First-principles data

DFT-PBE run on Ge₃SiO₈ [#12], Bi_{Ge} (site 1 of 2), sublattice concentration 1/9 (remark: doubtful: it includes the strain energy of another functional's geometry) finished: substitutional energy = 4.42 eV
DFT-r2SCAN run on LiRuIn₂ [#225] (remark: doubtful: it includes the strain energy of another functional's geometry) finished: heat of formation = -0.21 eV/atom
DFT-PBE run on β-Si₃N₄(0001) slab, 4.4 Å slab finished: surface energy per unit area = 2.81 J/m²; vs experiment: Si3N4 (phase not stated): mean surface energy = 1.8 J/m² (powder, clean, not oxidised)
DFT (LDA) run on Ge₂SbAsTe₅ [#156] finished: calculated energy gap between occupied and unoccupied states = 0.155 eV
DFT-PBE run on Sc₂InGaO₆ [#146], neutral V_{Sc} (site 1 of 2), 40-atom supercell, referenced to the pure elements (remark: doubtful: it includes the strain energy of another functional's geometry) finished: formation energy = 13.09 eV
DFT-HSE06 run on Pb3S2Se [P-3m1] finished: calculated bandgap energy = 0.73 eV
HSE06@PBE run on CdPbSSe [R3m], (11-20) surface, 4.1 Å film finished: calculated bandgap energy = 2.59 eV
DFT (LDA) run on double perovskite Ba2ScNbO6 [Fm-3m], K substituting for Ba, 1 in 6 finished: a = 8.136 Å, ⟨dNN⟩ (dopant site, 12-fold coordination) = 2.904 Å, change in average atomic volume = -0.358 %
PET-OMat-S (machine-learned potential) run on KNa₃In₂Al₂ [#115], Pb_{In} (site 2 of 2), sublattice concentration 1/8 finished: substitutional energy = -0.13 eV
r2SCAN+D3(BJ)-ATM run on CdH2 [Fm-3m], (111) surface, 8.8 Å film finished: surface energy per unit area = 0.15 J/m²
PET-MAD-S 1.6+D3(BJ) (machine-learned potential) run on InGa3As4 [P-43m], Mg substituting for In, 1 in 4 finished: substitutional energy = -0.11 eV
DFT (LDA) run on CdZnSb₄(110) slab [#22], 6.9 Å slab finished: conduction band minimum below the vacuum level = 4.54 eV
DFT-r2SCAN run on La₄Ag₈MgIn₃ [#221] finished: calculated bandgap energy = 0.00 eV
DFT-PBEsol run on AgCuNiSn [#216], Bi_{Sn}, sublattice concentration 1/8 finished: a = 6.189 Å, ⟨dNN⟩ (dopant site, 8-fold coordination) = 2.746 Å, change in average atomic volume = 1.191 %
DFT-PBEsol run on TiSe [#62], Sn_{Ti}, 6.25% Sn-doped finished: density of states within about 0.4 eV of the Fermi energy = 0.630 states/eV per atom
DFT (LDA) run on 2H-ZnS finished: heat of formation = -0.94 eV/atom; vs experiment: ZnS (phase not stated): formation enthalpy = -205.6 kJ/mol (298 K)
DFT-PBEsol run on W₃GeSi₅ [#44] (remark: doubtful: it includes the strain energy of another functional's geometry) finished: heat of formation = -0.36 eV/atom
DFT-PBE run on CdInAlO₄ [#160] finished: bulk elastic modulus = 147 GPa
B3LYP run on ZrSnS₄ [#10], sheet, 2 layers thick finished: conduction band minimum below the vacuum level = 5.96 eV
SCAN run on GeSb₂Te₄ [#160], sheet, number of layers: 1 (remark: doubtful) finished: conduction band minimum below the vacuum level = 4.25 eV
DFT-PBEsol run on α-Hf(0001) slab, 22.7 Å slab (remark: doubtful: it includes the strain energy of another functional's geometry) finished: surface energy per unit area = 1.88 J/m²
DFT-r2SCAN run on ScAuGe(101̄0) slab [#186], 7.5 Å slab finished: E_vac − EF = 4.80 eV
AM05 run on Ta₃NbV₂N₆ [#143] finished: density of states within about 0.4 eV of the Fermi energy = 0.196 states/eV per atom
PET-OMAD-S+D3(BJ) (machine-learned potential) run on AlGa₂BP₄ [#111] finished: VRH shear modulus G = 51.21 GPa, Young's modulus (Voigt–Reuss–Hill average) = 131.4 GPa, mixing enthalpy with respect to P4̄3m AlGa₃P₄ and P4̄3m AlB₃P₄ = 45.35 meV per atom
PET-OMat-S (machine-learned potential) run on In₄GaP₅(112̄0) slab [#160], 6.1 Å slab finished: surface energy per unit area = 0.61 J/m²
DFT (LDA) run on hexagonal close-packed Ni (remark: doubtful) finished: mean Fermi velocity ⟨vF⟩ = 1.963 10⁵ m/s
DFT-PBE run on CdZnO2 [Pmc21], (010) surface, 18.2 Å film finished: conduction band minimum below the vacuum level = 5.15 eV
DFT (LDA) run on WMoS₄ [#51], sheet, 2 layers thick finished: VBM depth below vacuum = 5.37 eV
DFT-PBE run on Ti₆AlInN₂ [#123] finished: volumetric mass density = 5.251 g/cm3, avg. NN distance rNN = 2.247 Å, mean nearest-neighbour (NN) distance of aluminum for a coordination number of 12 = 2.922 Å, mean nearest-neighbour (NN) distance of indium for a coordination number of 12 = 2.970 Å
DFT-PBE run on InGa₅P₆ [#156], neutral V_{P} (site 1 of 6), 36-atom supercell, referenced to the pure elements finished: formation energy = 3.31 eV
DFT-PBE run on PdNiGe₂(100) slab [#31], 14.3 Å slab finished: avg. NN distance rNN = 2.414 Å, vertical distance between the film's topmost and bottommost nuclei = 12.41 Å, minimum distance between any two atoms = 2.308 Å
DFT-PBEsol run on In₄AlP₅ [#160] finished: effective mass of electrons = 0.06 m₀